ordered CdS0.5Se0.5 in Cccm / LDA (remark: doubtful: it includes the strain energy of another functional's geometry) / E_f -0.55 eV per atom
La3Al2In4 in C2/m / AM05 (remark: doubtful: it includes the strain energy of another functional's geometry) / E_f -0.49 eV per atom
Nb3Ga4 in Immm / PET-MAD-S 1.6 (machine-learned potential) / E_f -0.26 eV per atom
C5H3At2N in Fmm2 / BEEF-vdW / E_f 0.06 eV per atom
Cd5Al2 in C2/c / PBEsol / E_f 0.11 eV per atom
MnAg2Sn in Fm-3m / OFR2 / E_f 0.16 eV per atom
CrFe2Rh in I4/mmm / vdW-DF (remark: doubtful: it includes the strain energy of another functional's geometry) / E_f 0.06 eV per atom
NiPd2In3 in P3m1 / PBEsol / E_f -0.09 eV per atom
IrCo3CuAl3 in P4mm / r2SCAN+rVV10 (remark: doubtful: it includes the strain energy of another functional's geometry) / E_f -0.33 eV per atom
Sr2MgSe3 in P-3m1 / r2SCAN / E_f -2.01 eV per atom
NbS2H in R3m / RPA@r2SCAN / E_f -0.99 eV per atom
Ti4Si3O in Cmmm / HSE06 / E_f -0.78 eV per atom